{"compound": "8-formula-unit BaTiO3 perovskite supercell with 1 Na substituted for Ba and 1 Ta for Ti", "system": "single SQS supercell, relaxed to zero stress, Cm symmetry, pseudocubic lattice with a ≤ b ≤ c, monodomain at 0 K, strain clamped", "method": "DFT (LDA)", "remark": "the same calculation in r2SCAN+rVV10 missed its lab check; seems to include a switch that may be irreversible; the cell is polar, so this may be a frozen ferroelectric's response", "large-signal ε_r (E ∥ b, ±1 MV/cm)": 240, "ΔP_b at 1 MV/cm (stiffer polarity) [μC/cm2]": 5.63, "stored energy density at 1 MV/cm along the b axis for the stiffer field polarity [J/cm³]": 2.63, "ΔP_b from 0 to 1 MV/cm (E ∥ b, softer sense) [μC/cm2]": 36.71, "charged energy density for a b-axis field of 1 MV/cm with the dielectrically softer polarity [J/cm³]": 2.20}
{"compound": "rutile TiO2 with 2 Ga for Ti and 1 Mo for Ti in 16 formula units", "system": "lowest arrangement found, stress-free, space group Fmm2, the ideal rutile cell's axes a ≤ b, single domain at 0 K and fixed strain", "method": "DFT (LDA)", "remark": "the same calculation in r2SCAN+rVV10 missed its lab check; functionals disagree on whether it's polar; the cell is polar, so this may be a frozen ferroelectric's response; undoped rutile TiO2 comes out much too soft", "ε_r along c between E = −1 and +1 MV/cm": 185, "polarization change ΔP from 0 to 1 MV/cm along the stiffer of the ±c directions [μC/cm2]": 15.44, "stored energy density at 1 MV/cm along c (stiffer field polarity) [J/cm³]": 7.12, "P_ind (1 MV/cm, c axis, softer polarity) [μC/cm2]": 17.12, "energy storage density at 1 MV/cm in the softer direction along the c axis [J/cm³]": 8.08}
{"compound": "perovskite BaZrO3 with 1 Al for Zr and 1 Nb for Zr in 8 formula units", "system": "lowest arrangement found, stress-free, space group P4/m, pseudocubic axes a ≤ b ≤ c, single domain at 0 K and fixed strain", "method": "DFT (LDA)", "remark": "not checked against measurements; its symmetry isn't settled", "ε_r along c between E = −1 and +1 MV/cm": 66.8, "P_c(E_c = 1 MV/cm) − P_c(0) for a field along c [μC/cm2]": 5.82, "c-axis energy storage density (ESD) at 1 MV/cm [J/cm³]": 2.81}
{"compound": "a (110) superlattice of perovskite BaTiO3 and BaZrO3", "system": "3 and 1 cation planes in turn, stress-free, space group Pmm2, pseudocubic axes a ≤ b, single domain at 0 K and fixed strain", "method": "DFT-PBEsol", "remark": "the same calculation in r2SCAN+rVV10 missed its lab check; the cell is polar, so this may be a frozen ferroelectric's response", "out-of-plane dielectric constant between fields of ±1 MV/cm": 132, "ΔP_⊥ at an out-of-plane field of 1 MV/cm [μC/cm2]": 11.56, "energy-storage density W at E = 1 MV/cm (E ⊥ layers) [J/cm³]": 5.21}